| Formula | Space group | System | Method | Remark | Result |
|---|---|---|---|---|---|
| PtIn₂ | No. 225 | Ga substituting for In (Ga_In), substitution level 1/16 | DFT-LDA | - | density of states within about 0.4 eV of the Fermi energy 0.425 states/eV per atom |
| ordered W₀.₅Mo₀.₅Ru₂Ir | No. 38 | neutral Ru antisite on the Ir site (Ru_Ir), 32-atom host supercell, chemical potentials taken from the elemental phases | HSE | doubtful: it includes the strain energy of another functional's geometry | defect formation energy 0.7 eV |
| NaPdO₆I | No. 149 | - | GGA-PBEsol | - | V/N 13 Å^3/atom |
| PtNiRu₂ | No. 99 | - | PBEsol+DMFT | - | largest long-lived d-shell local moment in the paramagnetic state 0.180 Bohr magnetons; maximum instantaneous local moment of a d shell 1.595 Bohr magnetons; effective mass enhancement 1.358 |